Calculated properties

Q: What does PBE+D3(BJ) give for BiSbS2I2 (space group Pmc21)?
A: The lattice constant a is 4.105 Å, the unit-cell edge length b is 10.15 Å, the unit cell dimension c is 8.449 Å, the theoretical density is 6.120 g/cm^3, the mean nearest-neighbour distance is 2.766 Å and the average nearest-neighbor distance around Sb (CN = 3) is 2.631 Å.

Q: What does PBE give for Ge_Bi in Ca3TiCBi2 (space group P-6m2) (1/8 substitution)?
A: The lattice constant a is 3.705 Å, the unit cell dimension c is 15.21 Å, the ⟨dNN⟩ (dopant site, 12-fold coordination) is 3.457 Å and the volume change per atom is -1.491 %.